When Ga1 In1 P1 Sb1(11-20) surface [R3m, #160] (4.3 Å film) is calculated with GGA-PBE, the surface energy is 0.22 J/m2.